Calculated properties

- amorphous indium zinc oxide with an atomic In:Zn ratio of 1:5, Zn atom (bonded to 4 O; 3.73 Å from the defect) at an O vacancy (charge +2; the missing O was bonded to 4 Zn; nearest metals Zn at 2.1 Å, Zn at 2.5 Å, Zn at 2.6 Å, Zn at 2.7 Å and Zn at 3.7 Å): r2SCAN (remark: such values missed their lab check; a learned potential made the glass; includes a lasting rearrangement of the glass) quadrupole coupling C_Q of ⁶⁷Zn 22.0 MHz, field-gradient asymmetry η 0.54
- Ir(111), with a quarter layer of O in fcc hollows (2×2), surface Ir atom (bonded to 9 Ir, and to C of the adsorbate; 1.2 Å below the adsorbate-free surface's top heavy atom) beside the adsorbed product of the step Pt(MeCp)Me3 → C9H15Pt* + H* (Pt(MeCp)Me3 dissociates at a C-H bond of the ring's methyl), coverage 0.98 per nm²: r²SCAN on r²SCAN+rVV10 geometries (remark: the product may have lower forms) Bader charge of Ir (ground state) 0.04 e, Bader charge of Ir (with the core hole, counting its charge) -0.13 e